First-principles data

PBEsol run on SiO2 in Ima2, +2.25% biaxial strain in the (100) plane, other dimensions held finished: mean nearest-neighbour (NN) spacing = 1.616 Å, minimum first-shell distance around O = 1.611 Å, first-shell O bond distance (max.) = 1.624 Å
PBE+U run on rutile manganous fluoride in P4₂/mnm finished: calculated direct gap Eg,dir = 3.657 eV [measured: band gap = 9.0 eV (rutile)]
PBE run on chalcopyrite copper gallium ditelluride finished: formation enthalpy = -0.22 eV atom⁻¹ [measured: formation enthalpy = -168.2 kJ/mol]
PBEsol run on Ga₂Au in Fm-3m finished: lowest zone-center optical phonon frequency (negative if imaginary) = 147.8 1/cm
SevenNet-l3i5 (machine-learned potential) run on Sr2TaSnO6 in C2/m finished: lowest zone-center optical phonon frequency (negative if imaginary) = 63.88 1/cm
LDA run on NbTaN₂ in Pmm2 finished: density of states within about 0.2 eV of the Fermi energy = 0.087 states/eV per atom
MS2 run on LaYTaNbO8 in P2 finished: directional harmonic mean hole mass ⟨1/mh*⟩⁻¹ = 1.893 mₑ
HSE06@PBE run on Al₃YLa₂O₉ in Cmmm finished: calculated direct gap Eg,dir = 5.261 eV
r2SCAN run on BeZnSTe in Cm, +0.8% biaxial strain in the (001) plane finished: average volume per atom = 21.0 A^3/atom
SevenNet-0 (machine-learned potential) run on Pb2ZrRuO6 in P4/mmm finished: average volume per atom = 13.9 A^3/atom
PBEsol run on Sn₃HfS₈ in R-3m, +1.5% biaxial (0001) strain at constant perpendicular cell length finished: average electron effective mass = 0.45 mₑ
r2SCAN run on CoRhRuTa in Pmmm finished: density of states within about 0.2 eV of the Fermi energy = 0.795 states/eV per atom, mean magnitude of the group velocity on the Fermi surface = 4.117 10⁵ m/s
TPSS run on NiCoGeSi in Pmn2₁ (remark: doubtful: it includes the strain energy of another functional's geometry) finished: formation enthalpy = -0.41 eV atom⁻¹
LDA run on moschelite (dimercury diiodide) in I4/mmm finished: directional harmonic mean hole mass ⟨1/mh*⟩⁻¹ = 0.452 mₑ
PBE+U run on Al₆V₄O₁₅ in P1 finished: maximum local spin moment = 1.880 Bohr magnetons
SevenNet-l3i5+D3(BJ) (machine-learned potential) run on Sn₂ZrSi₃O₁₂ in P1 finished: average volume per atom = 14.7 A^3/atom
revPBE run on TiVW in Imma, on the lattice of ZrVW finished: density of states within about 0.2 eV of the Fermi energy = 1.586 states/eV per atom
rev-vdW-DF2 run on MoHfS₄ in P-6m2 finished: average volume per atom = 19.5 A^3/atom
PET-OMat-S (machine-learned potential) run on AlCuAuLi in F-43m finished: elastic stiffness constant C11 = 95.20 GPa, elastic stiffness constant C12 = 95.78 GPa, elastic stiffness constant C44 = 65.40 GPa
PBE+D3 run on Ga₂InN₃ in C222 (remark: doubtful: it includes the strain energy of another functional's geometry) finished: formation enthalpy = -0.28 eV atom⁻¹
rev-vdW-DF2 run on SnGeTe₄ in Cmc2₁, +0.75% biaxial strain parallel to (010) finished: density of states within about 0.4 eV of the Fermi energy = 0.454 states/eV per atom
Stillinger-Weber (force field) run on HgZn4S5 in R3m finished: elastic stiffness constant C44 = 21.05 GPa, isotropic Poisson ratio (VRH) = 0.364, polycrystalline longitudinal sound velocity = 4.742 km/s, vt (polycrystal) = 2.191 km/s, Debye characteristic temperature from elastic data = 267.1 K
PBEsol run on fcc elemental erbium, under uniaxial strain of +0.8% in the [001] direction finished: magnetization M = 2.19 Bohr magnetons per atom [measured: unstrained Er (P63/mmc): saturation moment per atom = 9.1 μB (0 K)]
LDA run on SnWTe₄ in P3m1 finished: density of states within about 0.2 eV of the Fermi energy = 0.678 states/eV per atom